With r²SCAN, we obtain for an O atom (bonded to 1 In, 1 Ga and 1 Zn; 2.99 Å from the defect) at interstitial H (charge -1; as a hydroxyl; nearest metals Zn at 2.5 Å, Ga at 2.6 Å, In at 2.7 Å, Zn at 2.8 Å and Ga at 3.0 Å) in amorphous InGaZnO4 of low density (5.53 g/cm³) (remark: not checked against measurements; a learned potential made the glass; the structure isn't a minimum in HSE06; metals trap two of the electrons, and in HSE06 such forms are almost never as stable as charge +1; includes a lasting rearrangement of the glass; without the cell's charged background, about 0.2 eV higher per unit of positive charge; with the core hole its sign may differ) an initial-state O 1s core-level shift (CLS) from the mean O binding energy in the defect-free film of -0.23 eV and an initial-state O 1s core-level binding energy shift relative to the same atom in the defect-free structure of 0.19 eV.